Simulation summary

SrAu2Ga (R-3m) by mBEEF → enthalpy of formation -0.7 eV per atom
triclinic InAgCl3Br (P1) by r2SCAN meta-GGA → enthalpy of formation -1.0 eV per atom
Zr4Ta4Se3S (I4mm) by rev-vdW-DF2 (remark: doubtful: it includes the strain energy of another functional's geometry) → enthalpy of formation -0.9 eV per atom
InAsS (P21/m) by r2SCAN meta-GGA → enthalpy of formation -0.5 eV per atom
L12 CrPd<sub>3</sub> by r2SCAN meta-GGA → enthalpy of formation -0.2 eV per atom
K2NaBr3 (Immm) by HSE06 hybrid DFT → enthalpy of formation -1.9 eV per atom
GaAl2BSb4 (Pm) by SevenNet-l3i5 (machine-learned potential) → enthalpy of formation 0.0 eV per atom
CaZnO2 (R-3m) by HSE06 hybrid DFT → enthalpy of formation -2.1 eV per atom
RbPbI3 (I4/mcm) by PET-OMat-S (machine-learned potential) → enthalpy of formation -1.1 eV per atom
Ti2NbSn (P4/mmm) by r2SCAN+D3(BJ)-ATM → enthalpy of formation -0.3 eV per atom
Cs<sub>2</sub>SeF<sub>2</sub>BrCl<sub>3</sub> (Fmm2) by GGA-PBEsol → enthalpy of formation -1.6 eV per atom
LiAg<sub>5</sub>In<sub>2</sub>Al<sub>4</sub>Se<sub>12</sub> (I-4) by GGA-PBEsol → enthalpy of formation -0.6 eV per atom
MgCdHg<sub>3</sub>S<sub>5</sub> (R3m) by BEEF-vdW → enthalpy of formation -0.5 eV per atom
NaAgFeBr<sub>4</sub> (P2/m) by LAK (remark: doubtful: it includes the strain energy of another functional's geometry) → enthalpy of formation -1.1 eV per atom
YNi2Ge (P63/mmc) by DFT-LDA (remark: doubtful: it includes the strain energy of another functional's geometry) → enthalpy of formation -0.6 eV per atom
Ca<sub>2</sub>LaTaO<sub>6</sub> (R-3) by r2SCAN meta-GGA → enthalpy of formation -3.4 eV per atom